DFT results

Al3Gd2LaF18 (Immm) by DFT-PBEsol => mean distance from Gd to its 6 nearest neighbours 2.215 Å